Calculated properties

According to hybrid DFT (HSE06), cubic Cs3F6Tl (Fm-3m) has a theoretical band-gap energy of 5.56 eV. According to DD-r2SCANH with spin-orbit coupling, tetragonal CsF2NbO2 (P4/mmm) has a theoretical band-gap energy of 3.81 eV. According to r2SCAN+rVV10, Y2PtTe2 (R-3m) has a theoretical band-gap energy of 0.00 eV. According to r2SCAN+rVV10, rhombohedral SbSe3Si (R-3) has a theoretical band-gap energy of 0.73 eV. At the hybrid DFT (HSE06) level, tetragonal SnTe5Tl2 (I4/mcm) shows a theoretical band-gap energy of 0.30 eV. When SnTe5Tl2 (phase not stated) is measured, the band gap is 0.25 eV (Seebeck curve shape). At the DD-r2SCANH with spin-orbit coupling level, HfSnS3 (Pnma) shows a theoretical band-gap energy of 1.89 eV. According to hybrid DFT (HSE06), rhombohedral trizinc tellurate (R3) has a theoretical band-gap energy of 3.33 eV. According to r2SCAN+rVV10, triclinic NbS2Se (P-1) has a theoretical band-gap energy of 0.36 eV. According to DFT (r2SCAN), tetragonal F5K3Mg (P4/mmm) has a theoretical band-gap energy of 7.03 eV. According to hybrid DFT (HSE06), RbCaBr3 (Pnma) has a theoretical band-gap energy of 5.84 eV. According to DFT (r2SCAN), LiCdGa (P6/mmm) has a theoretical band-gap energy of 0.00 eV. At the hybrid DFT (HSE06) level, LaCd2SbO6 (R3) shows a theoretical band-gap energy of 3.28 eV.